Computed values

Formula; Space group; System; Method; Remark; Result
AlN; -; Ni substitutional on Al (Ni_Al), net spin 3 μB at charge 0 and 2 μB at charge -1; HISS; -; "mass-weighted displacement ΔQ between the charge states (0/-1) 0.87 amu^½ Å; largest displacement of an atom between the charge states (0/-1) 0.12 Å"
non-crystalline In–Ga–Zn oxide with [In]:[Ga]:[Zn] = 2:1:2; -; "O atom (bonded to 1 In and 3 Zn; 3.68 Å from the defect) at interstitial H (charge +1; as a hydroxyl; nearest metals Ga at 2.3 Å, Ga at 2.3 Å, Zn at 2.7 Å, In at 2.8 Å and Zn at 3.0 Å)"; r²SCAN; "such values missed their lab check; a learned potential made the glass; the sign means little, as η is near 1"; "quadrupole coupling C_Q of ¹⁷O 2.55 MHz; field-gradient asymmetry η 0.98"
wz-ZnO; -; (0001) film at 0% biaxial strain; r²SCAN; not checked against measurements; "lattice constant a 3.236 Å; lattice constant c 5.213 Å"
amorphous indium-gallium oxide (1:5 In:Ga); -; "O atom (neighbours Ga at 1.87 Å (which has 4 O), Ga at 1.89 Å (4 O), In at 2.11 Å (5 O); 2.23 Å from the defect) at an O vacancy (charge 0; the missing O was bonded to 3 Ga; nearest metals Ga at 1.5 Å, Ga at 1.6 Å, Ga at 2.3 Å, In at 3.1 Å and Ga at 3.4 Å)"; HSE06 ΔSCF on r²SCAN geometries; "not checked against measurements; a learned potential made the glass"; core-level O 1s binding-energy shift (relative to its element's mean in the defect-free film) 0.51 eV
H₃PO₄-assisted water attack on the H-rich nitride or polysilazane model cluster SiH₃-NHSiH₃ in the aqueous phase with rupture of the Si–N bond; -; 3 further explicit waters, etchant at 1 mol/L, associative path; ωB97M-V/C-PCM//B3LYP-D4; this method missed its lab check; "Gibbs energy of the reactant complex relative to the separated reactants (25 °C) 40.9 kJ/mol; Gibbs energy of the first transition state relative to the separated reactants (Si-O forms, 25 °C) 56.0 kJ/mol; Gibbs energy of the intermediate relative to the separated reactants (adduct, 25 °C) 38.3 kJ/mol; Gibbs energy of the product complex relative to the separated reactants (25 °C) -13.8 kJ/mol"
Al₃Os₂; I4/mmm, #139; O interstitial (Oᵢ); r²SCAN + defect scattering theory; "not checked against measurements; spin-orbit coupling would change it"; "residual resistivity in the dilute limit (averaged over directions) 53.5 μΩ cm per at.%; residual resistivity in the dilute limit (along a) 30.0 μΩ cm per at.%; residual resistivity in the dilute limit (along c) 101 μΩ cm per at.%"
interstitial C at the asymmetric 33.6° grain boundary (-2 -13 5)/(-3 -3 2) (Σ33) in bcc Mo; -; site ranked 72 of 76 from the most stable by a learned potential, 0.72 solute atoms per nm²; r²SCAN + Landauer transport; this method missed its lab check on pure metals' clean boundaries; "specific resistance added to the clean boundary's 0.030 fΩ m²; specific resistance 0.868 fΩ m²; mean electron reflection probability (incident from the (-2 -13 5) grain) 51.7 %; mean electron reflection probability (incident from the (-3 -3 2) grain) 51.0 %; Landauer conductance per area 0.5911 ×10¹⁵ S/m²"
Si(100)-(2×1), with one H on each dimer atom versus amorphous SiO2 with 4.1 OH per nm²; -; initial uptake of PCl3 with no inhibitor, precursor at 10 Pa; transition-state theory on optB88-vdW//r²SCAN+rVV10 (no better than guessing on published processes); "r2SCAN+rVV10 missed its lab check on sticking probabilities; first steps on ideal surfaces, not a film's selectivity; one patch of a glass that a learned potential made; the limits are for a further step that takes 1 s or no time; the slab has a lower form; this approach missed its lab check on selectivity"; "lower limit of log10 of the uptake rate on H-terminated Si over that on SiO2 (400 °C) -4.2; lower limit of log10 of the uptake rate on H-terminated Si over that on SiO2 (500 °C) -3.8; lower limit of log10 of the uptake rate on H-terminated Si over that on SiO2 (600 °C) -4.0; upper limit of log10 of the uptake rate on H-terminated Si over that on SiO2 (400 °C) -0.1; upper limit of log10 of the uptake rate on H-terminated Si over that on SiO2 (500 °C) 0.0; upper limit of log10 of the uptake rate on H-terminated Si over that on SiO2 (600 °C) 0.0"
hydroxylated monoclinic HfO₂ (-111) facet with 2.3 terminal OH and 2.3 μ-OH groups per nm²; -; "surface Hf atom (bonded to 6 O, and to Br of the adsorbate; 1.9 Å below the adsorbate-free surface's top heavy atom) beside intact adsorbed HBr, coverage 0.76 per nm²"; PBEsol ΔSCF on r²SCAN+rVV10 geometries; "its lab check passed, but had no case like this; at best metastable, as a reacted form is lower; less sure for a transition metal in a compound"; core-level Hf 4f7/2 binding-energy shift (relative to the substrate's own line) 0.19 eV
Ge dangling bond bonded to two Si atoms and one Ge atom near the interface between SiO₂ and fully relaxed Si₀.₇₅Ge₀.₂₅(001); -; 1.4 Å into the Si0.75Ge0.25 from interface 1, total charge 0, reaction: Ge• + H2 → Ge-H + H; HSE; "one path at one site in one model; the released atom ends up bonded, not free; an end point may not be fully relaxed; this method missed its lab check"; reverse barrier 0.91 eV
S_Se point defect in suspended monolayer 2H-MoSe₂; -; -; rev-vdW-DF2; "a lower bound, as the guest's own compounds aren't counted; not checked against measurements"; "formation energy when neutral (Mo-rich, with S from α-S) -1.34 eV; formation energy when neutral (Se-rich, with S from α-S) -0.42 eV"
bare, unpassivated amorphous InGaZnO₄; -; "O atom (bonded to H and O; donating an H bond to O) of intact adsorbed H2O2, coverage 0.86 per nm²"; HSE06 ΔSCF on r²SCAN+rVV10 geometries; "not checked against measurements; one small patch, and a learned potential made the glass; at best metastable, as a reacted form is lower; less sure, as electrons probably drifted into a level that the hole pulls down"; core-level O 1s binding-energy shift (relative to O bonded to H and O in gaseous H2O2) -1.95 eV
ZrHfO₄; Pc, #7; O–Si complex (Oᵢ–Si_Hf), an ordered alloy, in its lowest form at each charge; DD-r²SCAN; not checked against measurements; "relaxation volume (charge 0) 3.7 Å³; slope of the formation energy with tensile biaxial strain in the (001) plane (charge 0) -197 meV/%; slope of the formation energy with tensile strain under uniaxial stress along [100] (charge 0) -39 meV/%"
Cl-covered Si(110); -; reaction SiH3(g) + Cl* → SiH3Cl(g) (abstraction by a radical) at a surface Si atom, 1.25 nm² cell; transition-state theory on r²SCAN+rVV10; "this method missed its lab check on barriers; a barrierless path may exist; includes the strain of a crowded layer"; "log10 of the rate of crossing the barrier in s⁻¹ (from the gas at 1 Torr, per free site, 400 °C) 4.2; log10 of the rate of crossing the barrier in s⁻¹ (from the gas at 1 Torr, per free site, 600 °C) 4.2; log10 of the rate of crossing the barrier in s⁻¹ (from the gas at 1 Torr, per free site, 800 °C) 4.3; log10 of the rate of crossing the barrier in s⁻¹ (from the gas at 1 Torr, per free site, 1000 °C) 4.4"
H interstitial in amorphous In-Zn-O (In:Zn = 5:1); -; 174-atom sample no. 1; r²SCAN + transition-state theory; "a learned potential made the glass; the activation energy is too high, to judge by measurements"; "activation energy of the defect's diffusivity (charge +1, 100 to 400 °C) 1.11 eV; log10 of the diffusivity's Arrhenius prefactor in cm²/s (charge +1, 100 to 400 °C) -2.4"
the reaction Ti(N(CH3)2)2Cl2(g) + 5/2 [AlI3]2(g) + 13/2 H2(g) → Al3Ti(s) + 2 AlCl(g) + 2 CH3NCH2(g) + 15 HI(g); -; -; CCSD(T) with measured sublimation enthalpies and rev-vdW-DF2's formation energy of the solid; -; reaction enthalpy at 298 K 21.75 eV
an O vacancy in amorphous Ga-Zn oxide (Ga:Zn = 1:1); -; -; HSE06 (relaxed in HSE06); "a learned potential made the glass; not checked against measurements"; standard deviation over sites of the lowest single-hop barrier (charge +2, the vacancy moves) 0.38 eV
free pair of neutral hafnium and lead atoms; -; lowest electronic state found, relative to the separate atoms; scalar-relativistic ωB97M-V; not checked against measurements; "interaction energy (0.45 Å apart) 7792.6 eV; interaction energy (0.5 Å apart) 5449.4 eV; interaction energy (0.6 Å apart) 2792.2 eV; interaction energy (0.7 Å apart) 1547.9 eV; interaction energy (0.8 Å apart) 898.2 eV; interaction energy (0.9 Å apart) 540.8 eV"
clean (111) facet of Pt; -; bis(cyclopentadienyl)dihydridomolybdenum adsorbed, 1.07 nm² cell; rev-vdW-DF2//r²SCAN+rVV10; "this method missed its lab check on desorption; its electronic state is in doubt; the adsorbed molecule has a nearly broken bond"; molecular adsorption energy (negative if bound) -2.82 eV
amorphous Al2O3 with 7.2 OH per nm²; -; "bis(ethylcyclopentadienyl)ruthenium adsorbed on a full inhibitor layer of bis(dimethylamino)dimethylsilane (bound by SiMe2(NMe2)2 + H* → SiC4H12N* + C2H7N; 1.8 per nm²), 1.11 nm² cell"; transition-state theory on optB88-vdW//r²SCAN+rVV10; "not checked against measurements; one patch of a glass that a learned potential made; the slab has a lower form; with estimated vibrations"; "Arrhenius activation energy of molecular desorption (250 °C) 0.84 eV; log10 of the rate constant of molecular desorption in s⁻¹ (150 °C) 8.2; log10 of the rate constant of molecular desorption in s⁻¹ (250 °C) 10.2; log10 of the rate constant of molecular desorption in s⁻¹ (350 °C) 11.4"
β-Si₃N₄(0001) with surface group densities of 6.0 nm⁻² for NH₂ and 6.0 nm⁻² for NH; -; "etch step (*N)2HfF2 + HF(g) → (*N)HfF3 + *NH (HF breaking the Hf-N back bond; once the site has reacted with 1 HF; Hf in place of the reacting Si atom; the site also has a dative bond to *NH; the site also has a dative bond to *NH2), 1.50 nm² cell"; HSE06-D3(BJ)//r²SCAN+rVV10; -; "calculated gap of the thin slab with its surface states (before the step) 4.52 eV; highest occupied level of the slab (before the step, relative to vacuum) -5.33 eV; lowest unoccupied level of the slab (before the step, relative to vacuum) -0.81 eV"
homogeneous gas reaction in which NbCl₅ and AlI₃ swap ligands to yield NbCl₄I and AlClI₂; -; -; collision-limit rate theory on PW6B95-D3(BJ)//ωB97X-D3(BJ); "not checked against measurements; no saddle was found, and the real rate may be far lower"; "log10 of an upper bound on the rate constant in cm³ molecule⁻¹ s⁻¹ (100 °C, high-pressure limit) -9.8; log10 of an upper bound on the rate constant in cm³ molecule⁻¹ s⁻¹ (200 °C, high-pressure limit) -9.7; log10 of an upper bound on the rate constant in cm³ molecule⁻¹ s⁻¹ (300 °C, high-pressure limit) -9.7; log10 of an upper bound on the rate constant in cm³ molecule⁻¹ s⁻¹ (400 °C, high-pressure limit) -9.6"
reaction Ni(CH2CHCH2)(Cp)* → Ni(CH2CHCH2)* + (Cp)* on Ni(111); -; -; harmonic transition-state theory on rev-vdW-DF2; "this method missed its lab check on barriers; the saddle is mainly another motion than the bond's breaking"; "log10 of the forward rate constant in s⁻¹ (200 °C) 8.1; log10 of the forward rate constant in s⁻¹ (300 °C) 8.8; log10 of the forward rate constant in s⁻¹ (400 °C) 9.3; log10 of the backward rate constant in s⁻¹ (300 °C, per site at unit coverages) -4.4; log10 of the reaction probability per collision from the gas (300 °C) 0.0"
amorphous In-Zn oxide (In:Zn = 1:5); -; "O atom (bonded to 4 Zn; to 5 Zn without the defect; 2.96 Å from the defect) at an O vacancy (charge 0; the missing O was bonded to 4 Zn; nearest metals Zn at 1.4 Å, Zn at 1.7 Å, Zn at 2.1 Å, Zn at 2.5 Å and Zn at 3.6 Å)"; r²SCAN; "such values missed their lab check; a learned potential made the glass"; "quadrupole coupling C_Q of ¹⁷O 1.64 MHz; field-gradient asymmetry η 0.75"